Simulation summary

We ran MS-B86bl on CoPtAs (F-43m) and found that its magnetic moment is 0.28 μB per atom.

We ran rSCAN on monoclinic MnPdS₃Se (Cm) (+0.8% uniaxial strain along [010]) and found that its magnetic moment is 0.49 μB per atom.

When rhombohedral Cr₂N₅VZr₂ (R3m) (on the lattice of Ti2VCr2N5) is calculated with GGA-PBEsol, the magnetic moment is 0.38 μB per atom.

When cubic CoTa (Pm3̄m) (-2% biaxial strain in the (001) plane) is calculated with GGA-PBEsol (remark: not the ground state; doubtful), the magnetic moment is 0.51 μB per atom.

When tetragonal FeNb₃ (P4/mmm) is calculated with r²SCAN, the magnetic moment is 0.30 μB per atom.

When tetragonal CrMg₃ (I4/mmm) is calculated with HSE, the magnetic moment is 1.12 μB per atom.

When orthorhombic AgCuNiPtTi₄ (Pmm2) is calculated with GGA-PBEsol, the magnetic moment is 0.05 μB per atom.

When ScVTa2O8 (P2) (-3% biaxial strain in the (001) plane) is calculated with SCAN+rVV10, the magnetic moment is 0.17 μB per atom.

We ran WC on monoclinic AgCo₂Ni₅ (P2) (+1.5% biaxial strain in the (001) plane) and found that its magnetic moment is 0.80 μB per atom.

When TbMnSb2 (P4/nmm) (+1.2% biaxial strain in the (001) plane) is calculated with GGA-PBEsol, the magnetic moment is 1.44 μB per atom.

When rhombohedral rhenium hexafluoride (R3̄) (on the lattice of MnF6) is calculated with r²SCAN, the magnetic moment is 0.14 μB per atom.

When triclinic BrCl₃CrCu (P1) is calculated with HSE (remark: not the ground state), the magnetic moment is 0.00 μB per atom.